crystal & space group & case & theory & remark & result \\
\hline
Ag in place of one Ni atom 3.3 Å below the Ni/Si-terminated NiSi(010) surface & - & axes b < a < c & RPBE on rescaled rev-vdW-DF2 geometries & the same calculation in rev-vdW-DF2 missed its lab check on pure metals & ΔE for host + Ag(s) → host with Ag replacing one Ni + Ni(s, ferromagnetic) 2.32 eV; E$_{segr}$ from a like site at 5.0 Å depth to this site (negative if exothermic) -0.04 eV \\
unfunctionalized RuAl(110) & - & ordered monolayer of the alkyne C14H26 (R-C≡CH → RCC* + ½ H2, R = dodecyl), 3.19 molecules/nm², 2 per cell & optB88-vdW on rev-vdW-DF2 geometries & not checked against measurements; r2SCAN+rVV10's magnetism here may be an artefact; noisy by about 0.05 eV & substrate work function before coating 4.92 eV \\
clean wz-ZnO(10-10) surface & - & ordered monolayer of the carboxylic acid C7HF5O2 (R-COOH → RCOO* + H*, R = pentafluorophenyl, H* on a surface anion), 2.98 molecules/nm², 1 per cell & rev-vdW-DF2 & - & mean number of adsorbate–substrate bonds 2 per molecule; average length of the bonds between the molecule's oxygen and surface zinc 2.02 Å \\
ferroelectric LiNbO$_3$ & R3c, #161 & Co$_{\mathrm{Nb}}$ defect & DFT-r2SCAN & this charge state isn't settled & shortest Co–O bond length, q = +5 1.74 Å; Δr(Co) from the lattice site, q = +5 0.74 Å; shortest Co–O bond length, q = +3 1.80 Å; Δr(Co) from the lattice site, q = +3 0.59 Å; shortest Co–O bond length, q = +1 1.73 Å; Δr(Co) from the lattice site, q = +1 0.03 Å \\
cristobalite-like GeSe$_2$ & I-42d, #122 & Ir$_{\mathrm{Ge}}$ defect & r²SCAN+rVV10 with HSE06 band edges & spin-orbit coupling matters here, and is left out; less sure for a partly filled d or f shell & (+/0) donor level above the valence band 0.72 eV; (+/0) donor level below the conduction band 1.66 eV; (0/−) acceptor level above the valence band 1.23 eV; (0/−) acceptor level below the conduction band 1.14 eV \\
gaseous CF3CO & - & name: trifluoroacetyl radical & G0W0@ωB97X-D3(BJ)//ωB97X-D3(BJ) & not checked against measurements & electron binding energy of occupied level 1, numbered downward from the highest with degenerate levels taken together 10.2 eV; electron binding energy of occupied level 2, numbered downward from the highest with degenerate levels taken together 14.7 eV; electron binding energy of occupied level 3, numbered downward from the highest with degenerate levels taken together 15.9 eV; electron binding energy of occupied level 4, numbered downward from the highest with degenerate levels taken together 16.0 eV; electron binding energy of occupied level 5, numbered downward from the highest with degenerate levels taken together 16.2 eV; electron binding energy of occupied level 6, numbered downward from the highest with degenerate levels taken together 16.2 eV \\
GaAs & - & Si$_{\mathrm{Ga}}$-Mg$_{\mathrm{Ga}}$ pair, charge 0, Cs symmetry, local vibrational mode: the highest of 6 & PBEsol at r²SCAN's lattice & - & harmonic wavenumber for a supercell of 64 lattice sites with single-k-point sampling 386 cm⁻¹ \\
CdSe & F-43m, #216 & cleavage along the (100) plane, interlayer spacing 1.53 Å at the cut, Se termination on one face and Cd on the other & DFT-r2SCAN & may depend on the slab's thickness & decohesion energy for complete rigid separation 2.904 J m-2 \\
Ga$_2$O$_3$ glass & - & one N2 molecule, at one cell's bottleneck, in a ring of 5 Ga and 5 O atoms, centred 1.44 Å from the nearest atom of the undisturbed glass, closest contact N to Ga 2.26 Å & r²SCAN+rVV10 & a learned potential made the glass; bonds of the glass change; for the intact gas, which may also react with the glass; a lower path may be missing & hop length d over the migration barrier 4.4 Å; maximum displacement of any glass atom between the initial and final states of the hop 0.9 Å; E$_m$ of that single hop from its higher-energy site (coarser settings) 1.72 eV; single-jump E$_a$ from the more stable side (coarser settings) 1.83 eV \\
wurtzite GaN & P63mc & Cd on Ga's site next to Fe on Ga's site, charge 0, spin 2, about C1 symmetry, nucleus: Fe with 4 N at 1.85 to 1.96 Å, part of the defect and with the most spin & r²SCAN on HSE06 geometries & transition-metal guests' couplings missed their lab check; the orbital term is left out, and may be large & isotropic ⁵⁷Fe hyperfine coupling constant A$_{iso}$ -10.4 MHz; ⁵⁷Fe dipolar hyperfine parameter A$_{dip}$ (A∥ = A$_{iso}$ + 2A_dip) 2.32 MHz \\
amorphous In-Ga-Zn-O (In:Ga:Zn = 2:1:3) & - & O atom (bonded to 1 In, 1 Ga and 2 Zn; 2.86 Å from the defect) at an O vacancy holding two H (charge +2; as one H on metal and a hydroxyl; the missing O was bonded to 3 In and 1 Zn; nearest metals In at 2.0 Å, Zn at 2.3 Å, In at 2.4 Å, In at 2.8 Å and Zn at 2.8 Å) & HSE06 on r²SCAN geometries & such values missed their lab check; a learned potential made the glass & nuclear quadrupole coupling constant C_Q of ¹⁷O -1.95 MHz \\
amorphous In-Ga-Zn-O (In:Ga:Zn = 1:3:6) & - & Ga atom (bonded to 4 O at 1.82 to 1.90 Å), quenched structure 8, no defects & DFT-r2SCAN & such values missed their lab check; a learned potential made the glass & C_Q(⁷¹Ga) 10.6 MHz; η$_Q$ 0.58 \\
crystalline InGaZnO$_4$ (R3m) at a substitutional Re doping level of 1.4×10²¹/cm³ (Zn-site fraction 11.1%) & - & crystal whose Ga and Zn sit in distinct layers, charge-neutral dopants in a periodic supercell, lattice of the undoped host from r2SCAN, local symmetry 1, spin-orbit omitted & HSE06 on r²SCAN geometries & this method missed its lab check; another form is close in energy, and other methods may prefer it & calculated host band gap change from the same number of free electrons alone (jellium countercharge, no dopant atoms) -0.130 eV; blue shift of the absorption edge of the undoped host at the same electron concentration in jellium 1.257 eV; Drude effective mass of the pure host with as many conduction electrons on a homogeneous positive background 0.443 mₑ; unscreened ω$_p$ of the jellium-compensated pristine host at equal electron concentration 2.06 eV \\
rutile GeO2 & P42/mnm & Ni on Ge's site & r²SCAN with HSE06 band edges & this method missed its lab check on levels & no-phonon line energy for hole trapping by the defect in charge state -1 1.90 eV; E$_{rel}$ (h⁺ capture at q = -1) 0.72 eV; average vibrational quantum for hole capture by a center of charge -1 82 meV; lower bound to the Huang-Rhys S factor for hole capture at a centre in charge state -1 8.7; classical barrier for nonradiative hole capture in charge state -1 0.48 eV; emission bandwidth at 300 K for hole capture by a center of charge -1 0.60 eV \\
the reaction Ru(dmpd)2* → Ru(CH3C(CH2)CHC(CH2)CH2)(dmpd)* + H* on Ru(10-15) precovered with 5.9 CO per nm² & - & 1.69 nm² cell, dmpd: 2,4-dimethylpentadienyl & harmonic transition-state theory on optB88-vdW//rev-vdW-DF2 & the same calculation in rev-vdW-DF2 missed its lab check on clean surfaces' barriers; may be too fast, as any rise to the separated fragments isn't counted & log10 of the forward rate constant in s⁻¹ at 200 °C 9.6; log10 of the forward rate constant in s⁻¹ at 300 °C 10.2; log10 of the forward rate constant in s⁻¹ at 400 °C 10.6 \\
polar orthorhombic (Pca21) ZrO$_2$ with Zn on 6.25% of the cation sites and W on 6.25% of the cation sites & - & stress-free cell, one SQS of composition Zr$_{28}$Zn$_2$W$_2$O$_{64}$, uniform +P to -P reversal, polar ↔ spacer layers & HSE06 on r²SCAN+rVV10 geometries & the band's highest image may be no saddle; another path to the same state is lower & calculated VBM–CBM gap (at the transition state) 4.23 eV \\
ordered inverse spinel Zn$_2$SnO$_4$ & P4$_1$22, #91 & W$_{\mathrm{Zn}}$ defect, site 4a, first coordination shell 6 × O, average site–O distance 2.13 Å & DFT-r2SCAN & - & shortest W–O bond length, q = +4 1.84 Å; Δr(W) from the lattice site, q = +4 0.08 Å; shortest W–O bond length, q = +3 1.93 Å; Δr(W) from the lattice site, q = +3 0.01 Å; shortest W–O bond length, q = +2 2.01 Å; Δr(W) from the lattice site, q = +2 0.04 Å \\
amorphous In-Ga-Zn-O (In:Ga:Zn = 3:2:1) & - & O atom (bonded to 2 In and 2 Ga; 3.45 Å from the defect) at interstitial H (charge +1; as a hydroxyl; nearest metals In at 2.6 Å, In at 2.6 Å, Ga at 2.6 Å, Ga at 2.7 Å and In at 3.0 Å) & DFT-r2SCAN & not checked against measurements; a learned potential made the glass; without the cell's charged background, about 0.2 eV higher per unit of positive charge; with the core hole its sign may differ & O 1s binding energy shift in the initial-state approximation, relative to the O mean in the pristine film 0.11 eV; ΔE$_B$(O 1s, initial state) with respect to the same site in the defect-free cell 0.29 eV \\
β-Si3N4(0001) with 6.0 NH2 and 6.0 NH per nm² & - & reaction N-H* + GeF4 → N-GeF3* + HF (first ligand exchange), 1.50 nm² cell & RPBE//r²SCAN+rVV10 & not checked against measurements & adsorption energy E$_{ads}$ of the reactant (negative = exothermic) -0.46 eV; reaction energy from separated reactants to separated products 0.02 eV; energy change on going from infinitely separated reactants to surface-bound products, before any desorb 0.16 eV; desorption energy of the gaseous byproduct -0.14 eV \\
Hf(CH3OH)(MeCp)2(NH2) adsorbed on Hf/N-terminated HfN(100) & - & - & r²SCAN+rVV10//rev-vdW-DF2 & the same calculation in rev-vdW-DF2 missed its lab check; some starts fell apart, so it may be short-lived & energy of formation from Hf(s), CH$_4$(g), H$_2$O(g), NH$_3$(g) and H$_2$(g) 9.97 eV \\
BH$_3$ on Br-precovered Mo(321) (6.3 Br/nm²) & - & in-plane cell area 1.11 nm² & rev-vdW-DF2 & this method missed its lab check on clean surfaces & chemisorption or physisorption energy (negative if bound) -2.31 eV; adsorption energy relative to that on the clean surface (positive = destabilized) 0.57 eV \\
the reaction Al(N(CH3)2)Cl2* → Al(N(CH3)2)Cl* + Cl* on Al-terminated NiAl(100) & - & - & rev-vdW-DF2 & this method missed its lab check & energy barrier for the surface reaction from the adsorbed initial state 0.25 eV; energy of the activated complex relative to the reactant in the gas phase -2.83 eV \\
clean (111) surface of rhodium & - & Si atom (in C4H10NSi; bonded to N, and to 3 Rh of the surface) of reacted SiH3(NEt2) (split into C4H10NSi (on Rh) and 3 × H (on Rh)), areal coverage of 1.01 per square nanometer & r²SCAN+rVV10 & other products may be lower & d_Si-N 1.69 Å; shortest adsorbate–surface Si–Rh distance 2.27 Å; Si-Rh bond length to surface (max) 2.29 Å; height relative to the topmost heavy atom of the surface before adsorption 1.7 Å \\
hydroxylated HfO$_2$(-111) of the monoclinic phase, with 2.3 terminal and 2.3 bridging OH groups per nm² & - & reaction O-H* + SiH3Cl → O-SiH3* + HCl (first ligand exchange), in-plane supercell area of 1.31 nm² & r²SCAN+rVV10 & other bonds change too & ΔZPE‡ relative to the adsorbed pre-reaction complex -0.05 eV; ΔZPE (separated reactants → transition state) 0.04 eV; ΔE$_{ZPE}$ of reaction, separated products minus separated reactants -0.09 eV \\